[DFT-r2SCAN] V4WMo (F-43m): mean atomic volume = 14 A^3/atom
[DFT-r2SCAN] CsKTcO4 (P21/m): mean atomic volume = 22 A^3/atom